{"compound": "rhombohedral CuZr2N3", "space_group": "#160", "method": "r2SCAN", "bulk modulus B0 [GPa]": 196}
{"compound": "Ni2HfO4", "space_group": "P41", "method": "r2SCAN+U", "largest site-resolved magnetic moment [Bohr magnetons]": 1.67, "saturation magnetic polarisation Js [T]": 0.00, "min(E_non-FM) − EFM [meV per magnetic atom]": -11}